Computed values

* normal-density SiO2 continuous random network generated by bond switching, one CO2 molecule, energetically preferred site in one glass model, centered 2.98 Å from the nearest atom of the unperturbed network, closest approach O–O at 2.85 Å, guest at rest: r2SCAN+rVV10 (remark: the glass is a bond-switching model) 7th largest harmonic wavenumber of the guest species with the host immobilized 70 1/cm, 8th largest harmonic wavenumber of the guest species with the host immobilized 50 1/cm
* amorphous SiOC (9 at.% C, no H, modeled as Si42C10O64), one NO molecule, static structure, most stable location in one simulation box, center-to-nearest-atom distance in undisturbed glass: 3.09 Å, shortest contact: N···O 2.90 Å: r2SCAN+rVV10 (remark: the glass is a bond-switching model; the search can miss sites where the gas takes an electron or reacts) harmonic vibrational frequency of the guest's highest mode with the glass atoms frozen 2000 1/cm, 2nd highest harmonic frequency of the guest (host atoms fixed) 130 1/cm, harmonic vibrational frequency of the guest's 3rd highest mode with the glass atoms frozen 100 1/cm, 4th largest harmonic wavenumber of the guest species with the host immobilized 70 1/cm, 5th largest harmonic wavenumber of the guest species with the host immobilized 60 1/cm, 6th largest harmonic wavenumber of the guest species with the host immobilized 40 1/cm
* borophosphosilicate glass (Si28B6P4O75, B:P:Si = 3:2:14), one CH4 molecule, transition state, bottleneck of one cell, ring atoms: 5 Si, 2 B and 7 O, center to nearest atom of unperturbed glass: 1.98 Å, shortest contact: 2.03 Å for H–O: r2SCAN+rVV10 (remark: the glass is a bond-switching model; bonds of the glass change; counted from a lower form of the glass) harmonic vibrational frequency of the guest's highest mode with the glass atoms frozen 3380 1/cm, 2nd highest harmonic frequency of the guest (host atoms fixed) 3260 1/cm, harmonic vibrational frequency of the guest's 3rd highest mode with the glass atoms frozen 3230 1/cm, 4th largest harmonic wavenumber of the guest species with the host immobilized 3100 1/cm, 5th largest harmonic wavenumber of the guest species with the host immobilized 1590 1/cm, 6th largest harmonic wavenumber of the guest species with the host immobilized 1580 1/cm
* hydrogenated amorphous silicon, with 10% H (modelled as H12Si108), one H2 molecule, at one cell's lowest site, centred 2.89 Å from the nearest atom of the undisturbed glass, closest contact H to Si 2.66 Å, at rest: r2SCAN+rVV10 (remark: a learned potential made the glass) harmonic vibrational frequency of the guest's highest mode with the glass atoms frozen 4200 1/cm, 2nd highest harmonic frequency of the guest (host atoms fixed) 470 1/cm, harmonic vibrational frequency of the guest's 3rd highest mode with the glass atoms frozen 280 1/cm, 4th largest harmonic wavenumber of the guest species with the host immobilized 220 1/cm, 5th largest harmonic wavenumber of the guest species with the host immobilized 200 1/cm
* bridged organosilica glass (SiCOH) with 25% CH2 and 75% O bridges (simulated as Si32C16O48H32), one Ar atom, TS structure at the bottleneck window of one cell, a ring made up of 8 Si, 2 C and 6 O, centered 1.72 Å from the nearest atom of the guest-free glass, shortest contact r(Ar···H) = 2.66 Å: r2SCAN+rVV10 (remark: the glass is a bond-switching model) harmonic vibrational frequency of the guest's highest mode with the glass atoms frozen 200 1/cm, 2nd highest harmonic frequency of the guest (host atoms fixed) 100 1/cm
* a-SiCN:H with 21 at.% H (modeled as Si46N32C26H28), one CH4 molecule, energetically preferred site in one glass model, centered 2.16 Å from the nearest atom of the unperturbed network, closest approach H–H at 1.79 Å, guest at rest: r2SCAN+rVV10 (remark: the glass is a bond-switching model; for the intact gas, which may also react with the glass) 13th largest harmonic wavenumber of the guest species with the host immobilized 250 1/cm, 14th largest harmonic wavenumber of the guest species with the host immobilized 220 1/cm, 15th largest harmonic wavenumber of the guest species with the host immobilized 190 1/cm
* amorphous SiBCN with 8 at.% H (Si28B24N54C8H10 model), one CO2 molecule, static structure, most stable location in one simulation box, center-to-nearest-atom distance in undisturbed glass: 2.78 Å, shortest contact: O···H 2.21 Å: r2SCAN+rVV10 (remark: the glass is a bond-switching model; for the intact gas, which may also react with the glass) 7th largest harmonic wavenumber of the guest species with the host immobilized 80 1/cm, 8th largest harmonic wavenumber of the guest species with the host immobilized 70 1/cm, 9th largest harmonic wavenumber of the guest species with the host immobilized 60 1/cm
* amorphous Si4O5N2, one H2 molecule, at one cell's bottleneck, in a ring of 6 Si, 3 N and 3 O atoms, centred 2.02 Å from the nearest atom of the undisturbed glass, closest contact H to O 2.31 Å, at the transition state: r2SCAN+rVV10 (remark: a learned potential made the glass) harmonic vibrational frequency of the guest's highest mode with the glass atoms frozen 4420 1/cm, 2nd highest harmonic frequency of the guest (host atoms fixed) 760 1/cm, harmonic vibrational frequency of the guest's 3rd highest mode with the glass atoms frozen 540 1/cm, 4th largest harmonic wavenumber of the guest species with the host immobilized 450 1/cm, 5th largest harmonic wavenumber of the guest species with the host immobilized 320 1/cm
* amorphous C96H54 (a-C:H, [H] = 36 at.%), one H2 molecule, energetically preferred site in one glass model, centered 2.41 Å from the nearest atom of the unperturbed network, closest approach H–H at 2.23 Å, guest at rest: r2SCAN+rVV10 (remark: the glass is a bond-switching model) harmonic vibrational frequency of the guest's highest mode with the glass atoms frozen 4320 1/cm, 2nd highest harmonic frequency of the guest (host atoms fixed) 360 1/cm, harmonic vibrational frequency of the guest's 3rd highest mode with the glass atoms frozen 330 1/cm, 4th largest harmonic wavenumber of the guest species with the host immobilized 230 1/cm, 5th largest harmonic wavenumber of the guest species with the host immobilized 170 1/cm, 6th largest harmonic wavenumber of the guest species with the host immobilized 170 1/cm
* hydrogenated amorphous silicon nitride (SiN:H) with 20% H (modelled as Si44N62H26), one NO molecule, at one cell's lowest site, centred 2.2 Å from the nearest atom of the undisturbed glass, closest contact N to H 2.25 Å, at rest: r2SCAN+rVV10 (remark: the glass is a bond-switching model; the search can miss sites where the gas takes an electron or reacts) harmonic vibrational frequency of the guest's highest mode with the glass atoms frozen 1900 1/cm, 2nd highest harmonic frequency of the guest (host atoms fixed) 220 1/cm, harmonic vibrational frequency of the guest's 3rd highest mode with the glass atoms frozen 180 1/cm, 4th largest harmonic wavenumber of the guest species with the host immobilized 130 1/cm, 5th largest harmonic wavenumber of the guest species with the host immobilized 90 1/cm
* porous organosilicate glass (SiCOH) with two methyl groups to three Si (modelled as Si27C18O45H54), one CH4 molecule, at one cell's bottleneck, centred 2.79 Å from the nearest atom of the undisturbed glass, closest contact H to H 2.40 Å, at the transition state: r2SCAN+rVV10 (remark: the glass is a bond-switching model; what the saddle joins is unconfirmed; one of the path's saddles is unconfirmed, so the barrier may be too low; a lower path may be missing; the top is approximate, as no saddle converged) 7th largest harmonic wavenumber of the guest species with the host immobilized 1320 1/cm, 8th largest harmonic wavenumber of the guest species with the host immobilized 1310 1/cm, 9th largest harmonic wavenumber of the guest species with the host immobilized 1300 1/cm, 10th largest harmonic wavenumber of the guest species with the host immobilized 250 1/cm, 11th largest harmonic wavenumber of the guest species with the host immobilized 180 1/cm, 12th largest harmonic wavenumber of the guest species with the host immobilized 160 1/cm
* amorphous carbon-doped silicon oxide (SiCOH) with a methyl/Si molar ratio of unity (represented by Si22C22O33H66), one H2O molecule, static structure, most stable location in one simulation box, center-to-nearest-atom distance in undisturbed glass: 1.33 Å, shortest contact: H···O 1.87 Å: r2SCAN+rVV10 (remark: the glass is a bond-switching model) harmonic vibrational frequency of the guest's highest mode with the glass atoms frozen 3770 1/cm, 2nd highest harmonic frequency of the guest (host atoms fixed) 3640 1/cm, harmonic vibrational frequency of the guest's 3rd highest mode with the glass atoms frozen 1630 1/cm, 4th largest harmonic wavenumber of the guest species with the host immobilized 610 1/cm, 5th largest harmonic wavenumber of the guest species with the host immobilized 430 1/cm, 6th largest harmonic wavenumber of the guest species with the host immobilized 370 1/cm
* Ga2O3 in non-crystalline form, one He atom, single-cell bottleneck in a ring containing 4 gallium and 4 oxygen atoms, center-to-nearest-atom distance 1.83 Å in the pristine glass, closest approach 2.00 Å between He and O, evaluated at the transition state: r2SCAN+rVV10 (remark: a learned potential made the glass) harmonic vibrational frequency of the guest's highest mode with the glass atoms frozen 780 1/cm, 2nd highest harmonic frequency of the guest (host atoms fixed) 640 1/cm
* amorphous Al2SiO5, one H2 molecule, at one cell's lowest site, centred 2.48 Å from the nearest atom of the undisturbed glass, closest contact H to O 2.30 Å, at rest: r2SCAN+rVV10 (remark: a learned potential made the glass; bonds of the glass change; counted from a lower form of the glass) harmonic vibrational frequency of the guest's highest mode with the glass atoms frozen 4350 1/cm, 2nd highest harmonic frequency of the guest (host atoms fixed) 520 1/cm, harmonic vibrational frequency of the guest's 3rd highest mode with the glass atoms frozen 490 1/cm, 4th largest harmonic wavenumber of the guest species with the host immobilized 370 1/cm, 5th largest harmonic wavenumber of the guest species with the host immobilized 300 1/cm, 6th largest harmonic wavenumber of the guest species with the host immobilized 230 1/cm
* FSG (SiOF) with 7 at.% F (modeled as Si36F8O68), one NH3 molecule, static structure, most stable location in one simulation box, center-to-nearest-atom distance in undisturbed glass: 2.38 Å, shortest contact: N···Si 2.05 Å: r2SCAN+rVV10 (remark: the glass is a bond-switching model) 7th largest harmonic wavenumber of the guest species with the host immobilized 780 1/cm, 8th largest harmonic wavenumber of the guest species with the host immobilized 750 1/cm, 9th largest harmonic wavenumber of the guest species with the host immobilized 340 1/cm, 10th largest harmonic wavenumber of the guest species with the host immobilized 280 1/cm, 11th largest harmonic wavenumber of the guest species with the host immobilized 250 1/cm, 12th largest harmonic wavenumber of the guest species with the host immobilized 190 1/cm
* amorphous SiOCN with 11% H (modelled as Si40O40N18C10H14), one NH3 molecule, at one cell's bottleneck, in a ring of 10 Si, 3 N and 7 O atoms, centred 2.12 Å from the nearest atom of the undisturbed glass, closest contact H to H 1.96 Å, at the transition state: r2SCAN+rVV10 (remark: the glass is a bond-switching model) 7th largest harmonic wavenumber of the guest species with the host immobilized 520 1/cm, 8th largest harmonic wavenumber of the guest species with the host immobilized 370 1/cm, 9th largest harmonic wavenumber of the guest species with the host immobilized 290 1/cm, 10th largest harmonic wavenumber of the guest species with the host immobilized 210 1/cm, 11th largest harmonic wavenumber of the guest species with the host immobilized 200 1/cm
* Si30C10O55H30 supercell representing OSG (SiCOH) with 1 terminal methyl per 3 Si, one NH3 molecule, energetically preferred site in one glass model, centered 2.68 Å from the nearest atom of the unperturbed network, closest approach H–H at 2.51 Å, guest at rest: r2SCAN+rVV10 (remark: the glass is a bond-switching model) harmonic vibrational frequency of the guest's highest mode with the glass atoms frozen 3560 1/cm, 2nd highest harmonic frequency of the guest (host atoms fixed) 3550 1/cm, harmonic vibrational frequency of the guest's 3rd highest mode with the glass atoms frozen 3430 1/cm, 4th largest harmonic wavenumber of the guest species with the host immobilized 1640 1/cm, 5th largest harmonic wavenumber of the guest species with the host immobilized 1630 1/cm, 6th largest harmonic wavenumber of the guest species with the host immobilized 1080 1/cm
* Al3O3N in non-crystalline form, one H2 molecule, transition state, bottleneck of one cell, ring atoms: 5 Al, 1 N and 4 O, center to nearest atom of unperturbed glass: 1.59 Å, shortest contact: 1.40 Å for H–O: r2SCAN+rVV10 (remark: a learned potential made the glass; for the intact gas, which may also react with the glass) harmonic vibrational frequency of the guest's highest mode with the glass atoms frozen 3020 1/cm, 2nd highest harmonic frequency of the guest (host atoms fixed) 1420 1/cm, harmonic vibrational frequency of the guest's 3rd highest mode with the glass atoms frozen 1170 1/cm, 4th largest harmonic wavenumber of the guest species with the host immobilized 1070 1/cm, 5th largest harmonic wavenumber of the guest species with the host immobilized 850 1/cm
* a-SiCN:H with 39 at.% H (modeled as Si36N22C28H54), one NH3 molecule, static structure, most stable location in one simulation box, center-to-nearest-atom distance in undisturbed glass: 0.33 Å, shortest contact: N···Si 1.80 Å: r2SCAN+rVV10 (remark: the glass is a bond-switching model; bonds of the glass change) 7th largest harmonic wavenumber of the guest species with the host immobilized 1020 1/cm, 8th largest harmonic wavenumber of the guest species with the host immobilized 940 1/cm, 9th largest harmonic wavenumber of the guest species with the host immobilized 630 1/cm, 10th largest harmonic wavenumber of the guest species with the host immobilized 540 1/cm, 11th largest harmonic wavenumber of the guest species with the host immobilized 250 1/cm, 12th largest harmonic wavenumber of the guest species with the host immobilized 190 1/cm
* amorphous SiO2 with one OH group to six Si (modelled as Si36O75H6), one CO2 molecule, at one cell's lowest site, centred 3.02 Å from the nearest atom of the undisturbed glass, closest contact O to O 2.99 Å, at rest: r2SCAN+rVV10 (remark: the glass is a bond-switching model) 7th largest harmonic wavenumber of the guest species with the host immobilized 80 1/cm, 8th largest harmonic wavenumber of the guest species with the host immobilized 60 1/cm, 9th largest harmonic wavenumber of the guest species with the host immobilized 60 1/cm
* Si2N2O in non-crystalline form, one H2O molecule, at the transition state in the bottleneck of one simulation cell, centered 1.94 Å from the nearest atom of the unperturbed glass, shortest contact H···O 1.62 Å: r2SCAN+rVV10 (remark: a learned potential made the glass; for the intact gas, which may also react with the glass; the gas reacts beyond the saddle) harmonic vibrational frequency of the guest's highest mode with the glass atoms frozen 3310 1/cm, 2nd highest harmonic frequency of the guest (host atoms fixed) 3140 1/cm, harmonic vibrational frequency of the guest's 3rd highest mode with the glass atoms frozen 1700 1/cm, 4th largest harmonic wavenumber of the guest species with the host immobilized 1070 1/cm, 5th largest harmonic wavenumber of the guest species with the host immobilized 820 1/cm, 6th largest harmonic wavenumber of the guest species with the host immobilized 700 1/cm
* phosphosilicate glass with one P to eight Si (modelled as Si32P4O74), one CO2 molecule, at one cell's bottleneck, centred 2.02 Å from the nearest atom of the undisturbed glass, closest contact C to O 2.46 Å, at the transition state: r2SCAN+rVV10 (remark: the glass is a bond-switching model; bonds of the glass change; what the saddle joins is unconfirmed; the barrier is only a lower bound for its path) harmonic vibrational frequency of the guest's highest mode with the glass atoms frozen 2420 1/cm, 2nd highest harmonic frequency of the guest (host atoms fixed) 1360 1/cm, harmonic vibrational frequency of the guest's 3rd highest mode with the glass atoms frozen 630 1/cm, 4th largest harmonic wavenumber of the guest species with the host immobilized 600 1/cm, 5th largest harmonic wavenumber of the guest species with the host immobilized 270 1/cm, 6th largest harmonic wavenumber of the guest species with the host immobilized 220 1/cm
* a-BN with sp² hybridization, one Kr atom, single-cell bottleneck in a ring containing 9 boron and 9 nitrogen atoms, center-to-nearest-atom distance 2.07 Å in the pristine glass, closest approach 2.60 Å between Kr and N, evaluated at the transition state: r2SCAN+rVV10 (remark: the glass is a bond-switching model; bonds of the glass change) harmonic vibrational frequency of the guest's highest mode with the glass atoms frozen 200 1/cm, 2nd highest harmonic frequency of the guest (host atoms fixed) 110 1/cm
* HfO2 in non-crystalline form, one Ne atom, static structure, most stable location in one simulation box, center-to-nearest-atom distance in undisturbed glass: 1.71 Å, shortest contact: Ne···O 2.43 Å: r2SCAN+rVV10 (remark: a learned potential made the glass; bonds of the glass change) harmonic vibrational frequency of the guest's highest mode with the glass atoms frozen 270 1/cm, 2nd highest harmonic frequency of the guest (host atoms fixed) 210 1/cm, harmonic vibrational frequency of the guest's 3rd highest mode with the glass atoms frozen 170 1/cm